Computed values

Task: estimate the MS1 result for Ti substituting for In (site 1 of 3) in Sc5In3N8 in R3m (1 in 9).
Answer: calculated max. energy gap near E_F 1.047 eV and calculated occupied-unoccupied gap 0.000 eV

Q: What does optB88-vdW give for Au substituting for Ag (3-fold site) in Ag2SiS3 in P21/c (1 in 8)?
A: The calculated max. energy gap near E_F is 1.564 eV and the calculated occupied-unoccupied gap is 1.564 eV.

Task: estimate the r2SCAN+D3(BJ)-ATM result for the point defect Ir(Ga) in rhombohedral InGaZnO4 (indium gallium zinc oxide) in R3m, No. 160 (1 in every 4 substituted).
Answer: calculated max. energy gap near E_F 0.466 eV and calculated occupied-unoccupied gap 0.354 eV
Measurements on undoped InGaZnO4 (R-3m) find a band gap of 3.5 eV (single crystal).

Task: estimate the HSE06 result for the point defect Au(Cd) (site 1 of 5) in triclinic Cd5ZnSe6 in P1, No. 1 (1 in every 10 substituted).
Answer: calculated max. energy gap near E_F 1.041 eV and calculated occupied-unoccupied gap 0.000 eV

Task: estimate the HSE06 result for the point defect Ca(Zn) in LiNbO3-type zinc metatitanate in R3c, No. 161 (1 in every 8 substituted).
Answer: calculated max. energy gap near E_F 4.477 eV and calculated occupied-unoccupied gap 4.477 eV
As measured, undoped ZnTiO3 (R-3) has a band gap of 3.1 eV.

Task: estimate the DD-r2SCANH result for the point defect O(F) in rhombohedral KSnF3 (potassium trifluorostannate(II)) in R-3, No. 148 (8.33% O doping) (remark: doubtful).
Answer: calculated max. energy gap near E_F 4.180 eV

Q: What does HSE06 give for rhombohedral BaOsF6 in R-3m, No. 166 (remark: doubtful)?
A: The calculated max. energy gap near E_F is 2.200 eV.

Q: What does HSE06 give for the neutral point defect V(Ru) in rhombohedral Li4RuH6 in R-3c, No. 167 (supercell size: 44 atoms)?
A: The calculated max. energy gap near E_F is 3.383 eV and the calculated occupied-unoccupied gap is 0.000 eV.

Task: estimate the GW (G0W0 from r2SCAN) result for the point defect Pb(Sn) in orthorhombic Ca2SnO4 (dicalcium stannate) in Imma, No. 74 (1 in every 4 substituted).
Answer: calculated max. energy gap near E_F 3.393 eV and calculated occupied-unoccupied gap 3.393 eV
Measurements on undoped Ca2SnO4 (Pbam) find a band gap of 5.05 eV.

Q: What does TPSSh give for the neutral point defect V(Fr) in cubic FrRbMnF6 in F-43m, No. 216 (supercell size: 36 atoms)?
A: The calculated max. energy gap near E_F is 3.759 eV, the calculated occupied-unoccupied gap is 0.329 eV, the net magnetic moment of the simulation cell (spin only) is 11 μ_B and the highest spin magnetic moment among all atomic sites is 2.615 μ_B.

Q: What does DD-RSH-CAM give for K2SrNiN6O12 in Fm-3?
A: The calculated max. energy gap near E_F is 6.427 eV, the calculated occupied-unoccupied gap is 6.427 eV and the highest spin magnetic moment among all atomic sites is 1.760 μ_B.

Task: estimate the HSE06 result for Hg substituting for In in InFeB2O6 in R-3 (1 in 7) (remark: not the ground state; doubtful: the run may have ended in a false, metastable or unconverged electronic or spin state).
Answer: calculated max. energy gap near E_F 2.873 eV and calculated occupied-unoccupied gap 0.000 eV